Computed values

at 1064 nm, r2SCAN carried to HSE06's gap by Miller's rule gives Mg3Ga2Si3N8 in P-4, tetragonal (wavelength: 1064) a phase-matched effective d at 1064 nm in the best direction of 0.00 pm/V, a phase-matched d²/n³ at 1064 nm of 0.00 pm²/V², a powder's d at 1064 nm of 1.26 pm/V and a largest d for like polarisations at 1064 nm of 1.72 pm/V.